Calculated properties

Q: What does vdW-DF give for Sr2ScAgO6 (Fm-3m) (remark: doubtful)?
A: The reciprocal of the direction-averaged inverse hole effective mass is 1.317 m0.

Task: estimate the GGA-PBEsol result for Al2STe2 (Imm2).
Answer: reciprocal of the direction-averaged inverse hole effective mass 0.491 m0, polycrystalline shear modulus in the Voigt-Reuss-Hill approximation 16.81 GPa, Young's modulus E in the Hill approximation 41.15 GPa, Voigt-Reuss-Hill Poisson ratio ν_VRH 0.224 and polycrystalline longitudinal sound velocity 3.444 km/s